Simulation summary

Crystal, Space group, System, Functional, Remark, Result
Ti4AuC2Sb, P-6m2, "neutral Au-on-Sb antisite, 32-atom cell", r2SCAN, -, density of states within about 0.4 eV of the Fermi energy 0.585 states/eV per atom
CdPbOCl2, P2_1/c, "(010)-oriented surface, slab thickness = 18.1 Å", HSE06, -, theoretical VBM–CBM gap 4.5 eV
Nb3Te, Pm-3n, "substitutional S impurity at the Te site (S_Te), substituted fraction x = 1/16", r2SCAN, -, density of states within about 0.4 eV of the Fermi energy 0.520 states/eV per atom
Ti3GeN, Cmcm, "neutral Ge on the Ti site (Ge_Ti) (15-fold site), 30-atom supercell", r2SCAN, -, density of states within about 0.4 eV of the Fermi energy 0.542 states/eV per atom
PtSSe, Cm, "atomically thin sheet, 2-layer-thick film", rVV10, doubtful, electron affinity 5.0 eV
Al2In4NP5, Pm, -, HSE06, -, theoretical largest eigenvalue gap in the neighborhood of the Fermi level 0.462 eV; theoretical energy gap between occupied and unoccupied states 0.462 eV
Au2Rb4O, C2/m, "neutral Rb vacancy (V_Rb) (16-fold site), 35-atom simulation cell, with respect to the elemental phases", PBEsol, -, formation enthalpy 1.6 eV
SnZr4Se10, C2/m, "atomically thin sheet, 2-layer-thick film", HSE06+D3, -, theoretical direct band gap 1.313 eV
Co4Zr3Ge4, Immm, -, PBEsol, -, density of states within about 0.4 eV of the Fermi energy 0.740 states/eV per atom; VRH shear modulus G 94.82 GPa; E_Hill 242.1 GPa; maximum zone-centre phonon frequency ω_max of the modelled cell 305.6 cm^-1; Poisson's ratio (Hill) 0.277; longitudinal sound speed in the polycrystalline material 6.078 km/s
ZnCdMg2Se4, I-42m, "(100)-oriented surface, slab thickness = 5.9 Å", HISS, -, theoretical direct band gap 1.985 eV
Si5C3, P3m1, "neutral native C interstitial (C_i), in the silicon-rich limit, using a cell of 32 atoms", PBEsol, -, formation enthalpy 1.1 eV
Ag4CuZn5, P4/mmm, -, HSE06, -, theoretical VBM–CBM gap 0.0 eV